{"formula": "amorphous TiSi2O6", "case": "one NO molecule", "xc": "transition-state theory on r²SCAN on r²SCAN+rVV10 geometries", "remark": "not checked against measurements; a learned potential made the glass; the search can miss sites where the gas takes an electron or reacts; uncertain by an order of magnitude or more; a real film may be far more permeable; in some cells the top is approximate, as no saddle converged", "base-10 logarithm of the dilute-gas permeability P in mol/(m s Pa) at 200 °C, median across 5 cells": -26.5, "base-10 logarithm of the dilute-gas permeability P in mol/(m s Pa) at 400 °C, median across 5 cells": -23.3, "base-10 logarithm of the dilute-gas permeability P in mol/(m s Pa) at 900 °C, median across 5 cells": -19.7}
{"formula": "Hf₂Si₂O₅N₂ glass", "case": "one H2 molecule, at one cell's bottleneck, in a ring of 3 Hf, 2 Si, 2 N and 3 O atoms, centred 1.61 Å from the nearest atom of the undisturbed glass, closest contact H to O 1.75 Å", "xc": "transition-state theory on r²SCAN+rVV10", "remark": "not checked against measurements; a learned potential made the glass; uncertain by an order of magnitude or more; a real film may be far more permeable", "log₁₀[P/(mol m⁻¹ s⁻¹ Pa⁻¹)] (that cell, dilute gas, 25 °C)": -32.4, "log₁₀[P/(mol m⁻¹ s⁻¹ Pa⁻¹)] (that cell, dilute gas, 200 °C)": -25.4, "log₁₀[P/(mol m⁻¹ s⁻¹ Pa⁻¹)] (that cell, dilute gas, 400 °C)": -21.9, "log₁₀[P/(mol m⁻¹ s⁻¹ Pa⁻¹)] (that cell, dilute gas, 900 °C)": -18.3}